Within vdW-DF-cx, Nb5Ag2 (I4/mmm) (+2.4% biaxial strain in the (110) plane) is found to have a D(E) averaged from about 0.2 eV below to about 0.2 eV above EF of 0.903 states/eV per atom.
Se4SnTi (C2/m) was studied in hybrid DFT (HSE06), where its calculated band gap equals 0.00 eV.
Within DFT (LDA), BrIO8Rb2 (I-4m2) (remark: doubtful: it includes the strain energy of another functional's geometry) is found to have a ΔHf of -0.66 eV atom⁻¹.
Within v2-sregTM, Pd6SbSc (P4/mmm) (-1.2% biaxial strain in the (100) plane) is found to have a D(E) averaged from about 0.2 eV below to about 0.2 eV above EF of 0.339 states/eV per atom.